bond-switch-generated a-SiO₂ of normal density, one NO molecule, at one cell's bottleneck, in a ring of 7 Si and 7 O atoms, centred 2.3 Å from the nearest atom of the undisturbed glass, closest contact N to O 2.52 Å by PBE0-D3(BJ) on r²SCAN+rVV10 geometries (remark: not checked against measurements; the glass is a bond-switching model; the search can miss sites where the gas takes an electron or reacts) -> barrier to permeation (highest point of the easiest path through the glass, relative to the free gas) 0.89 eV, barrier to diffusion (highest point of the easiest path through the glass, relative to the lowest site) 1.18 eV
4H-SiC (P63mc), Mg on Si's site next to P on Si's site, 4H polytype, charge -1, on the Si site with 4 C at 1.88 to 1.89 Å, atom: C with 1 P at 1.73 Å, 2 Si at 1.85 to 1.86 Å and 1 Mg at 2.11 Å, 1.7 Å from the defect by PBEsol ΔSCF on r²SCAN geometries (remark: such values missed their lab check) -> core-level C 1s binding-energy shift (relative to the same site in the perfect crystal) -0.73 eV, core-level C 1s binding-energy shift (relative to the mean over C's sites in the perfect crystal) -0.76 eV
Li-for-Ni substitution in amorphous Ni₅₀Ta₅₀, mean over sites by PBEsol on r²SCAN geometries (remark: not checked against measurements; a learned potential made the glass; some hops end in hardly any well; only 2 sites gave a value; sites were chosen for an easy hop of the host's atom) -> barrier to hop into a neighbouring Ni vacancy 1.15 eV
hydroxylated α-Al₂O₃(0001) surface with 15.3 nm⁻² of bridging OH, reaction O-H* + O-Ti(OH)3* → (O)2Ti(OH)2* + H2O (condensation; following O-H* + TiCl4 → O-TiCl3* + HCl and then O-TiCl3* + H2O → O-TiCl2(OH)* + HCl and then O-TiCl2(OH)* + H2O → O-TiCl(OH)2* + HCl and then O-TiCl(OH)2* + H2O → O-Ti(OH)3* + HCl; the grafted Ti is bonded to one O and two OH of the surface), 1.37 nm² cell by rev-vdW-DF2//r²SCAN+rVV10 (remark: not checked against measurements) -> reaction energy (to the separated products) 0.92 eV, reaction energy (to the separated products, at the best site found) 0.74 eV, reaction energy (to the adsorbed products, before desorption) 0.16 eV, desorption energy of the gaseous product 0.77 eV
AlH(CH3)2 adsorbed on Al-terminated γ-TiAl(110) precovered with 17.5 Al per nm², 1.37 nm² cell by RPBE//rev-vdW-DF2 (remark: the same calculation in rev-vdW-DF2 missed its lab check on clean surfaces; an adsorbed state may be short-lived) -> adsorption energy (negative if bound) -0.85 eV, change in adsorption energy from the clean surface (positive if weaker) 0.00 eV
reaction 2 Ni(tmeda)Cl2(g) + 13/3 Al(CH3)3(g) → Ni2Al3(s) + 4/3 AlCl3(g) + 2 tmeda(g) + 13/4 C2H4(g) + 13/2 CH4(g), tmeda: tetramethylethylenediamine by RPBE//rev-vdW-DF2 (remark: this method missed its lab check, putting depositions too far uphill) -> electronic reaction energy -7.43 eV, reaction free energy with each gas at 1 bar (200 °C) -10.89 eV, reaction free energy with each gas at 1 bar (300 °C) -11.57 eV, reaction free energy with each gas at 1 bar (400 °C) -12.22 eV
zinc blende Zn₀.₆₇Mg₀.₃₃O:Se with Se on 8.33% of anion sites, stress-free, one quasi-random Zn32Mg16O44Se4 cell by DFT (PBEsol) (remark: not checked against measurements) -> energy relative to the wurtzite phase 23.0 meV per formula unit
amorphous 5:1:6 indium-gallium-zinc oxide, O atom (bonded to 4 Zn; 3.66 Å from the defect) at interstitial H (charge -1; as a hydroxyl; nearest metals Zn at 2.5 Å, Zn at 2.6 Å, Ga at 2.7 Å, In at 2.7 Å and In at 2.8 Å) by DFT (r2SCAN) (remark: not checked against measurements; a learned potential made the glass; it may ionize in a larger cell; metals trap two of the electrons, and in HSE06 such forms are almost never as stable as charge +1; includes a lasting rearrangement of the glass; without the cell's charged background, about 0.2 eV higher per unit of positive charge; with the core hole its sign may differ) -> initial-state O 1s binding-energy shift (relative to its element's mean in the defect-free film) -0.16 eV, initial-state O 1s binding-energy shift (relative to the same atom without the defect) 0.00 eV
a bilayer of PtSSe (S-Pt-Se from the bottom) in AbC AcB stacking, sites lettered from the bottom, anions in capitals by r²SCAN+rVV10 (remark: not checked against measurements) -> electrostatic potential step (vacuum above minus below) 1339.5 mV, electron transfer from the lower layer to the upper 3.62 ×10¹² cm⁻²
Zr-N scission by OH⁻ at an oxidized Zr nitride surface (aqueous, cluster model Zr(OH)₃-NHZr(OH)₃), 3 further explicit waters, etchant at 1 mol/L, hydrolysis by PBE0-D3(BJ)/SMD//B3LYP-D4 (remark: this method missed its lab check; the metal has fewer neighbors than in many solids, so may react far more easily than its film; the metal may hold too few waters; ωB97M-V's barriers on metals are below measured ones; forms with a further bridge, which can be much lower, were left out) -> Gibbs energy barrier at 25 °C (largest rise from the reactants or any minimum reached first) 50.5 kJ/mol, log10 of the Eyring rate per bond in s⁻¹ (25 °C, 1 mol/L of etchant) 4.0
an intermediate of the gas-phase insertion MoO2Cl2 + GeH2 → MoO2(GeH2Cl)Cl, singlet, with both the old and the new bonds by ωB97X-D3(BJ) -> entropy at 298 K and 1 bar relative to the separated reactants -156.1 J/(mol K), total Hirshfeld charge on the first reactant's atoms -0.19 e
dimerized Si(100) (2×1) fully covered by OH/H pairs, one per dimer, with the OH groups in line along one side of the row, surface O atom (bonded to H, and to Si of the adsorbate; donating an H bond to O; 1.4 Å above the adsorbate-free surface's top heavy atom) beside reacted SiF2 (turned into F2HOSi (with OH from the slab, on Si)), coverage 0.85 per nm² by r²SCAN ΔSCF on r²SCAN+rVV10 geometries (remark: its lab check passed, but had no case like this; the surface is metastable, as it has a lower form; other products may be lower) -> core-level O 1s binding energy (from the vacuum level of the adsorbate-free surface, calibrated to one measured line) 536.74 eV
a single Ir adatom on Ag(110) by r²SCAN+rVV10 (remark: the adatom is metastable, as it's lower once it enters or rearranges the surface; functionals disagree on its spin) -> energy change on exchange with a surface atom -0.692 eV
NH₂/H-terminated GaN(101̄0) (one NH₂ per surface Ga, one H per surface N), etch step *Ga + *NH + HCl(g) + H2O(g) → *Ga-Cl + *NH-H + H2O(g) (HCl splitting its H-Cl bond over Ga and NH, with H2O as the proton's relay), 0.99 nm² cell by r²SCAN+rVV10 -> highest occupied level of the slab (before the step, relative to vacuum) -5.09 eV, lowest unoccupied level of the slab (before the step, relative to vacuum) -2.53 eV, highest occupied level of the slab (after the step, with any gaseous product gone, relative to vacuum) -5.64 eV, lowest unoccupied level of the slab (after the step, with any gaseous product gone, relative to vacuum) -3.07 eV
F-terminated Ge(110) with one F per top-layer Ge atom, etch step (*Ge)GeF3 + H(g) → *Ge• + GeHF3(g) (H• breaking the last Ge-Ge back bond; once the site has reacted with 2 F2), 1.36 nm² cell by rev-vdW-DF2//r²SCAN+rVV10 (remark: not checked against measurements) -> adsorption energy before reaction (negative if bound) -0.05 eV
the reaction BH3* → BH2* + H* on Rh(111) precovered with 1.9 acac per nm², 1.57 nm² cell, acac: acetylacetonate by r²SCAN+rVV10//rev-vdW-DF2 (remark: not checked against measurements; the slab's lower magnetic state isn't used) -> reaction energy (each species adsorbed separately) -0.12 eV
product complex for the gas-phase silylation reaction RuF₅ + Si₂Cl₆ → Ru(SiCl₃)F₄ + SiCl₃F, quartet by r²SCAN-D4//ωB97X-D3(BJ) (remark: not checked against measurements) -> enthalpy at 298 K relative to the separated reactants -277.6 kJ/mol
O-precovered Ru(0001) (0.25 ML, hcp sites, 2×2), F atom (in F5W; bonded to W, and to Ru of the surface; one of 2 alike) of the adsorbed product of the step WF6 → WF5* + F*, coverage 0.99 per nm² by r²SCAN ΔSCF on r²SCAN+rVV10 geometries (remark: its lab check passed, but had no case like this; the product may have lower forms) -> core-level F 1s binding energy (from the Fermi level, calibrated to one measured line) 684.68 eV
antimony at the coincidence boundary joining the (110) planes of molybdenum and body-centred cubic tantalum, most stable site, one solute atom per 0.63 nm², matched at 9:8 surface cells, rotated by 19.5°, Ta strained by 1.1% and 1.1% by DFT (r2SCAN) (remark: an idealized interface, with no sites tried inside the Ta; an atom of the conductor has entered the other material) -> shortest Sb-Mo distance from the solute 2.68 Å, shortest Sb-Ta distance from the solute 2.72 Å, Bader charge of the Sb solute -0.90 e, Voronoi volume of the Sb solute 16.6 Å³
W in place of an interfacial Sc atom in the Al₃Sc(111)/Ti(0001) coincidence cell, one solute atom per 0.87 nm², matched at 1:4 surface cells, rotated by 0°, Ti strained by -1.6% and -1.6% by RPBE (remark: not checked against measurements; an idealized interface, with no sites tried inside the Ti) -> segregation energy from a substitutional site in bulk Al3Sc (negative if bound) (most stable site) -1.10 eV
Dy2O3 (Ia-3), Cu on Dy's site, on the 8a site with 6 O neighbours at a mean 2.28 Å by G0W0 from r²SCAN + r²SCAN relaxation energies (remark: less sure for a partly filled d or f shell; the carriers may be the host's own; a charge may not be stable; the host's gap may be too narrow; a doubtful quasiparticle; not converged with the cell's size; not checked against measurements) -> transition level above valence band (+2/+1) 0.52 eV
product complex (PC) for the ligand exchange HfI₄(g) + Al(C₂H₅)₃(g) → Hf(C₂H₅)I₃(g) + Al(C₂H₅)₂I(g), singlet by r²SCAN-D4//ωB97X-D3(BJ) (remark: not checked against measurements) -> enthalpy at 298 K relative to the separated reactants -69.6 kJ/mol
F-43m CdTe host with antimony incorporated at 6.25% of the tellurium lattice positions (9.0×10²⁰ cm⁻³), periodic array of neutral dopants, at the undoped r2SCAN+rVV10 lattice, no spin-orbit coupling by TASK on r²SCAN geometries (remark: not checked against measurements) -> number of free holes per dopant 1
Al3 Ru2 (I4/mmm, #139), vacancy-assisted Nb migration, starting from Nb on Ru's site and a vacancy of Ru, whose lowest pair has Nb moved to Al's site by PBEsol on r²SCAN geometries (remark: not checked against measurements; an upper bound; activation energies built on it missed their lab check) -> migration barrier (within the (001) plane) 3.15 eV, upper bound on the migration barrier (in all three dimensions) 8.32 eV, top of the highest hop in which the guest moves (above the lowest guest-vacancy pair) 1.95 eV